{"formula": "Si(111), with one OH on each top Si atom, after replacing 5.2 OH per nm² by F", "case": "removal of one surface atom as SiF2(g), 1.15 nm² cell", "xc": "RPBE//r²SCAN+rVV10", "remark": "not checked against measurements; an upper bound", "removal energy (at the easiest site found, with any ligands taken from the surface) [eV]": 4.07}
{"formula": "rearranged bare monoclinic ZrO2(001) after adsorption of 5.6 HBr/nm²", "case": "removal of one surface atom as ZrBr4(g), cell area 1.07 nm²", "xc": "HSE06//r²SCAN+rVV10", "remark": "not checked against measurements; a rebuilt layer, which a real surface needn't reach; an upper bound", "removal energy (at the easiest site found, with any ligands taken from the surface) [eV]": 2.15}
{"formula": "germanium (111), monolayer hydrogen-terminated (one H per top Ge atom), after 2.4 H per nm² are replaced by fluorine", "case": "removal of one surface atom as GeF(g), cell area 1.25 nm²", "xc": "r²SCAN+rVV10", "remark": "not checked against measurements; an upper bound", "removal energy (at the easiest site found, with any ligands taken from the surface) [eV]": 4.90}
{"formula": "GaN(10-10) with one NH2 on each top Ga and one H on each top N, after adsorption of 2.0 HF per nm²", "case": "removal of one surface atom as NH3(g), cell area 0.99 nm²", "xc": "r²SCAN+rVV10", "remark": "not checked against measurements; an upper bound", "removal energy (at the easiest site found, with any ligands taken from the surface) [eV]": 0.54}
{"formula": "hydroxyl-covered MgO(111) with a starting bridging OH coverage of 13.1 nm⁻², after HCl adsorption to 8.7 nm⁻²", "case": "removal of one surface atom as MgCl2(g), cell area 0.92 nm²", "xc": "HSE06//r²SCAN+rVV10", "remark": "not checked against measurements; a rebuilt layer, which a real surface needn't reach; an upper bound", "removal energy (at the easiest site found, with any ligands taken from the surface) [eV]": 1.93}
{"formula": "22.4 H/nm² adsorbed on the initially bare 4H-SiC (11-20) surface", "case": "removal of one surface atom as CH4(g), cell area 1.07 nm²", "xc": "HSE06//r²SCAN+rVV10", "remark": "not checked against measurements; a rebuilt layer, which a real surface needn't reach; an upper bound", "removal energy (at the easiest site found, with any ligands taken from the surface) [eV]": 2.94}
{"formula": "hexagonal La2O3 (0001), bare before modification, with 1.7 O/nm² substituted by 2 Cl each", "case": "removal of one surface atom as LaCl3(g), cell area 1.20 nm²", "xc": "rev-vdW-DF2//r²SCAN+rVV10", "remark": "not checked against measurements; an upper bound", "removal energy (at the easiest site found, with any ligands taken from the surface) [eV]": 6.68}
{"formula": "initially clean GaAs(110) after adsorption of 17.7 Cl atoms per nm²", "case": "removal of one surface atom as GaCl3(g), cell area 1.35 nm²", "xc": "RPBE//r²SCAN+rVV10", "remark": "not checked against measurements; a rebuilt layer, which a real surface needn't reach; an upper bound", "removal energy (at the easiest site found, with any ligands taken from the surface) [eV]": -0.55}